Simulation summary

vdW-DF2 run on ordered Si₀.₅Ge₀.₂₅Sn₀.₂₅ (space group Cm, no. 8), +1.8% shear deformation between [010] and [100] finished: density of electronic states g(E) within roughly 0.4 eV on either side of the Fermi level = 0.105 states/eV per atom
DFT (LDA) run on ZrHfAl₄C₅ (space group R3m, no. 160), biaxially strained by -3% in the (112̄0) plane, cell otherwise fixed finished: density of electronic states g(E) within roughly 0.4 eV on either side of the Fermi level = 0.158 states/eV per atom
vdW-DF-cx run on ordered NiSi₀.₂₅Ge₀.₇₅ (space group Pmn2₁, no. 31), uniaxial [001] strain of +1% finished: density of electronic states g(E) within roughly 0.4 eV on either side of the Fermi level = 0.293 states/eV per atom
DFT (PBEsol) run on Zr₂NbHfO₈ (space group I4̄2m, no. 121) (remark: doubtful) finished: density of electronic states g(E) within roughly 0.4 eV on either side of the Fermi level = 0.337 states/eV per atom
DFT (PBEsol) run on MgCaTe₂Se₈ (space group I4̄, no. 82), external pressure of 8 GPa finished: density of electronic states g(E) within roughly 0.4 eV on either side of the Fermi level = 0.401 states/eV per atom
PW91 run on YFeAsS (space group P4/nmm, no. 129), ferromagnetic finished: density of electronic states g(E) within roughly 0.4 eV on either side of the Fermi level = 0.597 states/eV per atom, spin polarisation near the Fermi level = -52.96 %, largest single-site spin moment (m_max) = 1.812 μB
DFT (LDA) run on ordered Ge₀.₇₅Si₁.₂₅C (space group P3m1, no. 156), external pressure of 4.5 GPa (remark: doubtful: the k-mesh, or the interpolation on it, may be too coarse) finished: density of electronic states g(E) within roughly 0.4 eV on either side of the Fermi level = 0.295 states/eV per atom
DFT (PBEsol) run on Ti₆CN₅ (space group P2/m, no. 10), uniaxial [010] strain of -1.5% finished: density of electronic states g(E) within roughly 0.4 eV on either side of the Fermi level = 0.374 states/eV per atom, energy relative to the unstrained structure = 3.184 meV per atom, uniaxial stress (tension positive) = -7.113 GPa
WC run on SnWSi (space group Cm, no. 8) finished: density of electronic states g(E) within roughly 0.4 eV on either side of the Fermi level = 0.259 states/eV per atom
DFT (LDA) run on MnCoB (space group Pnma), on the lattice of MnCoP finished: density of electronic states g(E) within roughly 0.4 eV on either side of the Fermi level = 0.809 states/eV per atom, spin polarisation near the Fermi level = -13.55 %, largest single-site spin moment (m_max) = 3.361 μB
DFT (LDA) run on MoZrHfN₃ (space group P3m1, no. 156), (0001) biaxial strain, ε = +2.4% finished: density of electronic states g(E) within roughly 0.4 eV on either side of the Fermi level = 0.423 states/eV per atom, energy relative to the unstrained structure = 19.95 meV per atom, mean biaxial stress (tension positive) = 12.31 GPa
DFT (LDA) run on TiMoHf (space group Pnma, no. 62), external pressure of 10 GPa finished: density of electronic states g(E) within roughly 0.4 eV on either side of the Fermi level = 1.016 states/eV per atom
optB86b-vdW run on Mn₂YGeC (space group Cmcm, no. 63), ferromagnetic finished: density of electronic states g(E) within roughly 0.4 eV on either side of the Fermi level = 0.658 states/eV per atom, spin polarisation near the Fermi level = -4.55 %, largest single-site spin moment (m_max) = 1.362 μB
DFT (r2SCAN) run on HfZrN (space group Pm) finished: density of electronic states g(E) within roughly 0.4 eV on either side of the Fermi level = 0.412 states/eV per atom
DFT (LDA) run on CuMg₃O₄ (space group P2/m, no. 10) finished: density of electronic states g(E) within roughly 0.4 eV on either side of the Fermi level = 0.249 states/eV per atom, largest single-site spin moment (m_max) = 0.000 μB
DFT (PBE) run on ordered Zr₀.₂₅Ti₀.₇₅Si (space group P2₁/m, no. 11), uniaxial [010] strain of +2.25%, laterally clamped (remark: doubtful: the average over energy may be far from the value at the Fermi level itself, and can even change the other way) finished: density of electronic states g(E) within roughly 0.4 eV on either side of the Fermi level = 0.413 states/eV per atom
DFT (PBEsol) run on Ni₂CoMn (space group Pmmm, no. 47), uniaxial [100] strain of +1% finished: density of electronic states g(E) within roughly 0.4 eV on either side of the Fermi level = 1.268 states/eV per atom, largest single-site spin moment (m_max) = 2.771 μB, energy relative to the unstrained structure = 0.902 meV per atom, uniaxial stress (tension positive) = 2.738 GPa
PBE+D3 run on AuInO (space group Cmme, no. 67) (remark: doubtful: it relaxed to a cell whose proportions differ from the given one's by over 8%) finished: density of electronic states g(E) within roughly 0.4 eV on either side of the Fermi level = 0.121 states/eV per atom
DFT (r2SCAN) run on ordered Ta₀.₅Nb₀.₅Co₂ (space group R3̄m, no. 166), (0001) biaxial strain, ε = +4.5% finished: density of electronic states g(E) within roughly 0.4 eV on either side of the Fermi level = 1.115 states/eV per atom, spin polarisation near the Fermi level = -6.12 %, largest single-site spin moment (m_max) = 1.612 μB
DFT (PBEsol) run on VTaN₂ (space group P3m1, no. 156), uniaxial [0001] strain of -1% finished: density of electronic states g(E) within roughly 0.4 eV on either side of the Fermi level = 0.543 states/eV per atom, energy relative to the unstrained structure = 2.027 meV per atom, uniaxial stress (tension positive) = -6.216 GPa
LDA (VWN) run on ordered WGe₀.₅Si₁.₅ (space group C2/m, no. 12) finished: density of electronic states g(E) within roughly 0.4 eV on either side of the Fermi level = 0.166 states/eV per atom
DFT (LDA) run on Ti3Ta3Al2C4 (space group P-3m1) finished: density of electronic states g(E) within roughly 0.4 eV on either side of the Fermi level = 0.325 states/eV per atom
r2SCAN+rVV10 run on Sn₃Cu₂Ni₆Pd (space group P3̄m1, no. 164), biaxially strained by -4.5% in the (0001) plane, cell otherwise fixed finished: density of electronic states g(E) within roughly 0.4 eV on either side of the Fermi level = 0.471 states/eV per atom, energy relative to the unstrained structure = 82.09 meV per atom, mean biaxial stress (tension positive) = -25.29 GPa
rev-vdW-DF2 run on Sn₄S₃Se₄Te (space group P3m1, no. 156), uniaxial [0001] strain of +1.5% finished: density of electronic states g(E) within roughly 0.4 eV on either side of the Fermi level = 0.191 states/eV per atom, energy relative to the unstrained structure = 0.416 meV per atom, uniaxial stress (tension positive) = 0.363 GPa
optB88-vdW run on VMoW₂S₈ (space group Pmm2, no. 25), (010) biaxial strain, ε = -2% finished: density of electronic states g(E) within roughly 0.4 eV on either side of the Fermi level = 0.243 states/eV per atom
DFT (PBE) run on VW₂N₃ (space group C2/m, no. 12) finished: density of electronic states g(E) within roughly 0.4 eV on either side of the Fermi level = 0.592 states/eV per atom, largest single-site spin moment (m_max) = 1.571 μB
PBE+D3(BJ) run on Ta₃WS₇Se (space group P3m1, no. 156) (remark: doubtful) finished: density of electronic states g(E) within roughly 0.4 eV on either side of the Fermi level = 0.479 states/eV per atom
DFT (PBE) run on MnCuSb (space group I4̄m2, no. 119) finished: density of electronic states g(E) within roughly 0.4 eV on either side of the Fermi level = 0.376 states/eV per atom, largest single-site spin moment (m_max) = 3.944 μB; vs lab value: MnCuSb (cubic, F-43m): ordered moment = 3.9 μB (for Mn, 4.2 K)
DFT (LDA) run on AlFe₂Mo (space group I4/mmm, no. 139), (001) biaxial strain, ε = +0.75% finished: density of electronic states g(E) within roughly 0.4 eV on either side of the Fermi level = 0.823 states/eV per atom, largest single-site spin moment (m_max) = 0.786 μB
DFT (PBEsol) run on Rh₅B₄ (space group P6₃/mmc, no. 194), external pressure of 15 GPa finished: density of electronic states g(E) within roughly 0.4 eV on either side of the Fermi level = 0.305 states/eV per atom
DFT (PBE) run on C14 Fe₂Hf (space group P6₃/mmc, no. 194) finished: density of electronic states g(E) within roughly 0.4 eV on either side of the Fermi level = 0.810 states/eV per atom, spin polarisation near the Fermi level = -5.56 %, largest single-site spin moment (m_max) = 1.811 μB
DFT (r2SCAN) run on Ru₉MoNb₂ (space group P4/mmm, no. 123), (110) biaxial strain, ε = -3% finished: density of electronic states g(E) within roughly 0.4 eV on either side of the Fermi level = 0.949 states/eV per atom, energy relative to the unstrained structure = 53.56 meV per atom, mean biaxial stress (tension positive) = -19.84 GPa